DFT results

| compound | space group | functional | result |
|---|---|---|---|
| orthorhombic lutetium oxycarbonate (Lu2O2(CO3)) | Fmm2 | r²SCAN | electron mass parallel to the c-axis 1.0 m₀; electron effective mass me* along the b direction 1.1 m₀; me* along a 1.6 m₀ |
| NaAcTi2O6 | Imm2 | r²SCAN | electron effective mass me* along the b direction 0.58 m₀; me* along a 1.1 m₀; electron mass parallel to the c-axis 1.1 m₀ |
| tetragonal Ba2Sr2BiSbO | I4mm | r²SCAN+rVV10 | ab-plane effective electron mass 0.16 m₀; electron mass parallel to the c-axis 1.0 m₀ |
| orthorhombic Cu5PSe4Cl2 | Amm2 | r²SCAN | electron effective mass me* along the b direction 0.20 m₀; me* along a 0.26 m₀; electron mass parallel to the c-axis 0.35 m₀ |
| rhombohedral RbBa2Ni2F9 | R3m | r²SCAN+U | ab-plane effective electron mass 7.5 m₀ |
| orthorhombic Cs2RbPuO5 | Immm | r²SCAN | me* along a 2.0 m₀; electron effective mass me* along the b direction 32 m₀ |
| monoclinic K2PaTe3 | C2/m | r²SCAN+rVV10 | me* (3° from [100]) 16 m₀; electron effective mass me* along the b direction 18 m₀; electron effective mass at 3° from the normal to the ab plane 37 m₀ |
| orthorhombic Na2ZnPo2 | Ibam | r²SCAN+rVV10 | electron mass parallel to the c-axis 0.13 m₀; me* along a 0.14 m₀; electron effective mass me* along the b direction 0.14 m₀ |
| orthorhombic Rb2PbBr3Cl | Immm | r²SCAN+rVV10 | electron effective mass me* along the b direction 0.097 m₀; me* along a 0.93 m₀ |
| monoclinic AuAsO4 | C2/c | r²SCAN | effective electron mass at 21° to the c direction 2.8 m₀; electron effective mass at 21° from the normal to the bc plane 4.8 m₀; electron effective mass me* along the b direction 5.2 m₀ |
| Na3MnIn3S8 | R-3m | r²SCAN | ab-plane effective electron mass 1.6 m₀; electron mass parallel to the c-axis 3.5 m₀ |
| monoclinic KCdMnBr5 | C2/c | r²SCAN+U+rVV10 | effective electron mass at 13° to the [10−1] direction 0.41 m₀; electron effective mass me* along the b direction 0.56 m₀; effective electron mass at 17° to the [101] direction 0.58 m₀ |
| monoclinic SnV2Cl6 | C2/m | r²SCAN+U+rVV10 | electron effective mass me* along the b direction 0.98 m₀; me* along a 3.9 m₀ |
| KTlCdBr6 | P312 | r²SCAN+rVV10 | ab-plane effective electron mass 0.73 m₀; electron mass parallel to the c-axis 0.64 m₀ |
| hexagonal CaCoOS | P6_3mc | r²SCAN | ab-plane effective electron mass 4.2 m₀; electron mass parallel to the c-axis 5.4 m₀ |
| monoclinic Rb3Sr2SbO6 | C2/m | r²SCAN | me* (3° from [100]) 0.39 m₀; electron effective mass at 3° from the normal to the ab plane 0.41 m₀; electron effective mass me* along the b direction 0.42 m₀ |
| triclinic C20H20N2O6 | P-1 | r²SCAN+rVV10 | electron effective mass at 6° from the normal to the bc plane 2.2 m₀; me* at 5° from b 2.8 m₀ |
| AgVO(AsO4) | C2/c | r²SCAN+U | effective electron mass at 3° to the c direction 0.61 m₀; electron effective mass at 3° from the normal to the bc plane 8.7 m₀ |
| monoclinic RbAg2F5 | C2/c | r²SCAN | effective electron mass at 22° to the [101] direction 0.91 m₀; electron effective mass me* along the b direction 1.4 m₀; effective electron mass at 5° to the [10−1] direction 14 m₀ |
| As5Te7I | Cm | r²SCAN+rVV10 | electron effective mass me* along the b direction 0.12 m₀; effective electron mass at 8° to the c direction 0.30 m₀; electron effective mass at 8° from the normal to the bc plane 0.71 m₀ |
| PbCdI4 | C2/m | r²SCAN+rVV10 | electron effective mass me* along the b direction 0.33 m₀; electron effective mass at 3° from the normal to the ab plane 0.44 m₀; me* (3° from [100]) 0.81 m₀ |
| triclinic C6H8B2O4 | P-1 | r²SCAN+rVV10 | me* at 19° from b 0.91 m₀; electron effective mass along [1−1−1] 1.8 m₀; effective electron mass at 20° to the [101] direction 1.9 m₀ |
| orthorhombic RbFeCl3·2H2O | Pcca | r²SCAN+U | electron effective mass me* along the b direction 14 m₀ |
| orthorhombic BaNb8O14 | Pbam | r²SCAN | electron mass parallel to the c-axis 0.79 m₀; me* along a 1.9 m₀; electron effective mass me* along the b direction 2.1 m₀ |
| monoclinic C12H16O2 | P2_1/c | r²SCAN+rVV10 | effective electron mass at 7° to the c direction 3.7 m₀; electron effective mass me* along the b direction 7.0 m₀; electron effective mass at 7° from the normal to the bc plane 30 m₀ |
| triclinic C13H6S12 | P-1 | r²SCAN+rVV10 | me* (4° from [100]) 1.1 m₀; electron effective mass m* along a direction tilted 4° from the reciprocal axis b* 9.8 m₀ |
| monoclinic Tl2Y2ZrSe6 | C2/m | r²SCAN+rVV10 | electron effective mass me* along the b direction 0.39 m₀; electron effective mass at 19° from the normal to the bc plane 1.3 m₀; effective electron mass at 19° to the c direction 2.9 m₀ |
| monoclinic CaY2Si2S8 | Cc | r²SCAN | electron effective mass me* along the b direction 3.3 m₀; effective electron mass along c* 4.0 m₀; me* along a 12 m₀ |
| monoclinic heptascandium decachloride (Sc7Cl10) | C2/m | r²SCAN | electron effective mass me* along the b direction 5.7 m₀ |
| monoclinic TbVO2(SeO3)2 | P2_1/m | r²SCAN | electron effective mass me* along the b direction 0.92 m₀ |
| Ca3As4 | Fdd2 | r²SCAN+rVV10 | electron mass parallel to the c-axis 0.26 m₀; electron effective mass me* along the b direction 0.28 m₀; me* along a 1.1 m₀ |
| rhombohedral CdIn2TiO6 | R3 | r²SCAN | ab-plane effective electron mass 0.33 m₀; electron mass parallel to the c-axis 0.47 m₀ |